Calculated properties

r2SCAN with a full core hole gives an O atom (neighbours In at 2.00 Å (which has 4 O), In at 2.03 Å (5 O), In at 2.19 Å (5 O); 3.04 Å from the defect) at an O vacancy (charge +2; the missing O was bonded to 1 In and 2 Zn; nearest metals In at 2.4 Å, Zn at 2.4 Å, Zn at 2.7 Å, In at 3.6 Å and In at 3.7 Å) in amorphous InZnO_x (In/Zn = 5/1) (remark: such values missed their lab check; a learned potential made the glass) a shift of the onset of the O K-edge absorption (relative to the same atom without the defect) of -0.74 eV and a shift of the centroid of the O K-edge absorption (relative to the same atom without the defect) of -0.12 eV.

HSE06 gives Mg at the Si position adjacent to N at the C position in 4H-SiC [P6_3mc] (global-minimum configuration found for each charge state) (remark: not checked against measurements) a transition level above valence band (+1/0) of 0.31 eV, a pressure coefficient of the transition level's height above the valence band (+1/0) of 0 meV/GPa and a pressure coefficient of the transition level's depth below the conduction band (+1/0) of 3 meV/GPa.

RPBE predicts that Sn_2 cluster on clean Si-Co-Si-trilayer-terminated CoSi2(111) (lowest-lying isomer found, unreacted with the support) (remark: the same calculation in r2SCAN+rVV10 missed its lab check) has a binding energy per atom against isolated adatoms (positive if bound) of -0.65 eV, an energy to detach one atom as an isolated adatom of -1.30 eV and a binding energy per atom against free atoms (positive if bound) of 3.21 eV.

LAK on r2SCAN geometries predicts that an O atom (neighbours Zn at 1.89 Å (which has 3 O), Zn at 1.89 Å (4 O), Zn at 1.90 Å (4 O); 3.46 Å from the defect) at an O vacancy with one H 2.2 Å away (charge -1; as H on metal; the missing O was bonded to 4 Zn; the metals nearest to the vacant site are Zn at 1.6 Å, Zn at 1.6 Å, Zn at 1.9 Å, Zn at 2.3 Å and Zn at 3.4 Å) in amorphous InZnO_x (In/Zn = 1/5) (remark: such values missed their lab check; a learned potential made the glass; it may ionize in a larger cell; metals trap two of the electrons, and in HSE06 such forms are almost never as stable as charge +1) has a quadrupole coupling C_Q of ¹⁷O of 3.93 MHz and a field-gradient asymmetry η of 0.36.

r2SCAN+rVV10 gives an initially clean α-Al2O3(1-102) slab in which 8.2 oxygen atoms per nm² have each been exchanged for 2 F (1.22 nm² surface cell) (remark: a rebuilt layer, which a real surface needn't reach) a highest occupied level of the slab's upper half (relative to vacuum) of -9.14 eV and a lowest unoccupied level of the slab's upper half (relative to vacuum) of -2.69 eV.

r²SCAN predicts that chlorine trapped by the hafnium vacancy in HfC (hafnium carbide) [Fm-3m] (Cl surrounded by 5 Hf and 5 C, with matrix C pushed off the regular sites) has a Bader charge of Cl of -0.84 e and a Bader volume of Cl of 17.7 Å³.

HSE06 on r2SCAN geometries predicts that an O atom (bonded to 3 In and 1 Ga; 2.92 Å from the defect) at an O vacancy holding one H (charge +1; as H on metal; the missing O was bonded to 2 In and 1 Ga; nearest metals In at 1.9 Å, In at 2.1 Å, Ga at 2.7 Å, Ga at 3.1 Å and Ga at 3.4 Å) in amorphous In-Ga-Zn-O (In:Ga:Zn = 3:2:1) (remark: such values missed their lab check; a learned potential made the glass) has a quadrupole coupling C_Q of ¹⁷O of 3.39 MHz.

ωB97X-D3(BJ) gives the exchange reaction MoH(O)2I(g) + SiH4(g) → MoH2(O)2(g) + SiH3I(g) a Mo-H distance (new bond in the first product) of 1.72 Å, a Mo-H Mayer bond order (new bond in the first product) of 0.94, a Hirshfeld charge on the Mo in the first product of 0.86 e, a Si-I distance (new bond in the second product) of 2.42 Å, a Si-I Mayer bond order (new bond in the second product) of 1.14 and a Hirshfeld charge on the Si in the second product of 0.28 e.

rev-vdW-DF2 predicts that the band of the twist of NH2 bonded to Hf and Si (mixed with the wag of NH2 bonded to Hf and Si; 2 modes per cell) at the reacting site before the step N-HfCl3* + N2H4 → N-HfCl2(NHNH2)* + HCl (earlier: HfCl4 binds at N-H and loses Cl as HCl) on β-Si3N4(0001) covered with NH2 (6.0 nm⁻²) and NH (6.0 nm⁻²) (cell area 1.5 nm²) (remark: not checked against measurements) has an infrared intensity (per cell, field normal to the surface) of 13 km/mol.

DD-PBE0 on HSE06 geometries gives Cl at the O position adjacent to Ge at the Zr position in monoclinic ZrO2 [P2_1/c] (charge 0, spin 1/2, on the O site with 3 Zr at a mean 2.09 Å, about C1 symmetry, nucleus: O with 1 Ge at 1.86 Å and 3 Zr at 2.15 to 2.29 Å, 1.86 Å from the atom with the most spin) (remark: this charge is never the stable one) an isotropic ¹⁷O hyperfine coupling a of -47.7 MHz, an axial ¹⁷O hyperfine coupling b (A∥ = a + 2b) of -9.04 MHz, a quadrupole coupling eQVzz/h of ¹⁷O of -3.51 MHz and a net spin on the atom (in its Voronoi cell) of 0.058 electrons.

ωB97X-D3(BJ) gives the exchange reaction WOCl4(g) + GeH4(g) → WH(O)Cl3(g) + GeH3Cl(g) an activation entropy at 298 K and 1 bar (from separated reactants, singlet path) of -141.8 J/(mol K) and a zero-point contribution to the activation enthalpy (from separated reactants, singlet path) of 7.1 kJ/mol.

harmonic transition-state theory on r2SCAN+rVV10//rev-vdW-DF2 predicts that the reaction SiH3CH3* → CH3* + SiH3* on Co/Si-terminated CoSi(100) precovered with 1.3 iPr-amd per nm² (1.56 nm² cell, iPr-amd: N,N'-diisopropylacetamidinate) (remark: the same calculation in rev-vdW-DF2 missed its lab check on clean surfaces' barriers; the barrier may be too high, as the path starts above the reactants' lowest state; the slab's lower magnetic state isn't used) has a log10 of the backward rate constant in s⁻¹ (300 °C, per site at unit coverages) of 1.1 and a log10 of the reaction probability per collision from the gas (300 °C, if the layer doesn't block it) of -1.7.

r²SCAN gives Si at the Hf position adjacent to a vacant O site in HfZrO4 (hafnium zirconium oxide) [Pc] (O position, neighbour shell 2 Hf + 1 Zr averaging 2.11 Å, spin moment 0 μB at q = 0, 1 μB at q = -1, metastable at q = -1) (remark: it has rearranged away from the named sites; from an extrapolated curve; such barriers missed their lab check, and real ones can be far lower) a classical capture barrier from the configuration-coordinate curves (electron capture at charge 0) of 0.09 eV and a Marcus capture barrier (electron capture at charge 0) of 0.09 eV.

r2SCAN ΔSCF gives the O atom (of those within 4 Å) whose 1s level changes most at an O vacancy holding one H (charge -1; with two electrons trapped on metals) in amorphous InZnO_x (In/Zn = 1/3) (remark: not checked against measurements; a learned potential made the glass; without the cell's charged background, about 0.2 eV higher per unit of positive charge; most sites may ionize in a larger cell; some sites aren't minima in HSE06; some sites include a lasting rearrangement of the glass; most sites are probably less stable than at charge +1) a core-level O 1s binding-energy shift (relative to its element's mean in the defect-free film, mean over the 3 sites where it's bonded to 3 Zn) of -0.73 eV and a core-level O 1s binding-energy shift (relative to its element's mean in the defect-free film, mean over the 5 sites where it's bonded to 4 Zn) of -0.22 eV.

HSE06-D3(BJ)//r2SCAN+rVV10 gives the etch reaction InF3(s) + H2O(g) → InF2(OH)(g) + HF(g) of bulk InF3 [R-3c] (remark: only r2SCAN+rVV10 has a lab check's verdict) an overall reaction energy per atom removed of 3.54 eV.

LC-ωPBE-D3(BJ)/SMD//B3LYP-D4 with no outer waters predicts that the uptake of dissolved C2H3N3 by the aqueous [Au(C2H3N3)(H2O)]⁺ cation to form [Au(C2H3N3)2]⁺ with loss of one H2O (ligand, in any protonation state: 1,2,4-triazole) (remark: the same calculation in ωB97M-V/SMD missed its lab check; the method's mean absolute error on like measurements is 10.4 log units) has a log10 of the binding constant at 25 °C of 9.4.

r2SCAN molecular dynamics gives the Hf PKA in HfO2 (hafnium oxide) (monoclinic baddeleyite, a < b < c, β = 99°, bonded to 7 O, 192-atom supercell at 0 K, recoil along [-0.6 -0.44 1], 25° from pointing at a bonded neighbour, impact parameter 0.9 Å to the O atom 2.0 Å ahead, single trajectory at 17.2 eV recoil energy) (remark: may be off, as a trajectory didn't conserve energy well) a kinetic energy of the struck atom (at 94.81 fs) of 1.10 eV, a kinetic energy of the struck atom (at 139.81 fs) of 1.73 eV, a kinetic energy of the struck atom (at 207.31 fs) of 1.85 eV, a kinetic energy of the struck atom (at 308.55 fs) of 0.13 eV and a kinetic energy of the struck atom (at 462.3 fs) of 0.00 eV.

r2SCAN-D4/SMD//B3LYP-D4 with no outer waters gives the reaction [Ce(H2O)8]³⁺ + C3H6NO2⁻ ⇌ [Ce(C3H6NO2)(H2O)7]²⁺ + H2O in aqueous solution (ligand, in any protonation state: L-alaninate) (remark: the same calculation in ωB97M-V/SMD missed its lab check; the method's mean absolute error on like measurements is 10.1 log units; Ce's f orbital was held fixed, which can move it by several kJ/mol) a log10 of the binding constant at 25 °C of 10.1.

HSE06 predicts that Si at the Ga position adjacent to a vacant P site in GaP (gallium phosphide) (charge +1, spin 1/2, about Cs symmetry, nucleus: Si with 3 P at 2.29 Å, part of the defect and with the most spin) (remark: this charge is never the stable one; the isotropic part lacks core polarization) has an isotropic ²⁹Si hyperfine coupling a of -616 MHz and an axial ²⁹Si hyperfine coupling b (A∥ = a + 2b) of -38.4 MHz.

r2SCAN+rVV10 gives a surface W atom (bonded to 10 W, and to N of the adsorbate; 0.2 Å above the adsorbate-free surface's top heavy atom; one of 3 alike) beside intact adsorbed Hf(NEtMe)4 on clean W(110) surface (coverage 0.67 × 10¹⁴ cm⁻²) a shortest bond length W-W of 2.74 Å, a longest bond length W-W of 3.25 Å and a bond length W-N (to the adsorbate) of 2.36 Å.

rev-vdW-DF2 predicts that Ru(dmpd)2 adsorbed on Ru(0001) precovered with 7.5 CO per nm² (1.59 nm² cell, dmpd: 2,4-dimethylpentadienyl) has a net Bader charge on the adsorbate of 0.61 e, a work function change on adsorption of -1.42 eV and a highest harmonic wavenumber of the adsorbate of 3130 cm-1.

rev-vdW-DF2 gives Ga_Ni in NiAl(100) (Al-terminated, site depth 4.3 Å) (remark: this method missed its lab check on pure metals; the clean slab may be magnetic; run without spin, though it may be magnetic) a substitution energy (Ga taken from gaseous GaH3 minus 3/2 H2, Ni returned to ferromagnetic solid Ni) of 0.49 eV.

DD-RSH-CAM gives interstitial F in stibnite Sb2S3 [Pnma] (remark: a lower state may be missing; the guest may have taken a host atom's site; a further charge may be stable; this method missed its lab check) a highest stable charge of 5 e.

optB88-vdW//rev-vdW-DF2 predicts that the reaction Mo(C6H6)2* → Mo(cyclo[CCHCHCHCHCH])(C6H6)* + H* on Si-terminated Mo5Si3(110) (remark: this method puts whole depositions too far uphill) has a reaction energy (each species adsorbed separately) of -1.93 eV.